DFT results

At the r2SCAN+rVV10 level, a free-standing (100) slab of polar orthorhombic (Pca21) ZrO₂ with 6 cation layers (polar axis c, 1 by 2 supercell, bare, Hf_Zr doping at 1 per 51 Å² cell, dopants in the subsurface cation layer) (remark: not checked against measurements; the doped film is only metastable) shows an average effective coordination number (ECN) of hafnium atoms of 6.2, an average Hf bond length of 2.109 angstrom, an average Bader effective charge of Hf of 2.65 e and an average bond vector change in regions remote from the dopants of 0.00 angstrom.